| crystal | case | theory | remark | I_IR per cell (E ⊥ surface) [km/mol] |
|---|---|---|---|---|
| amorphous Al₂O₃ with a surface OH density of 7.2 nm⁻² | band of the symmetric Al-O stretch of OH bonded to two Al (mixed with the skeletal bend at Al bonded to five O; one mode per cell), slab model with a cell area of 1.1 nm² | DFT (PBEsol) | not checked against measurements; one small patch, and a learned potential made the glass; less sure, as it couples to atoms that were held | 12 |